Simulation summary

compound; space group; system; method; calculated min. direct gap [eV]; measured
orthorhombic antimony selenide; -; -; PBE0@PBE; 1.882; smallest direct gap = 1.17 eV (orthorhombic, 298 K)
rocksalt zinc oxide; Fm-3m, No. 225; -; DFT-PBE; 2.016; ZnO (P63mc): band gap = 3.2 eV (300 K)
magnesium telluride; -; (10-10)-oriented film, t ≈ 12 Å, outermost Te atoms replaced with Se; DFT-PBE; 2.428; -
MgCd2Zn2Te5; Imm2; (010) surface, 4.5 Å film; DFT (r2SCAN); 2.506; -